Simulation summary

## Mo2IrRh in Pmm2, neutral Mo-on-Rh antisite, 32-atom cell
DFT-HSE06 results
density of states within about 0.4 eV of the Fermi level: 0.653 states/eV per atom

## intermetallic Cu14ZnSn in Amm2, no. 38, V_Cu^× defect (site 1 of 7), 48-atom cell
HISS results
density of states within about 0.4 eV of the Fermi level: 0.223 states/eV per atom

## intermetallic PdCuAg3Au3 in C2, no. 5
MS1 results
density of states within about 0.4 eV of the Fermi level: 0.328 states/eV per atom

## Hf6ZrC3N4 in C2/m, no. 12, V_Hf^× defect (next to 6 C), 42-atom cell
DFT (LDA) results
density of states within about 0.4 eV of the Fermi level: 0.249 states/eV per atom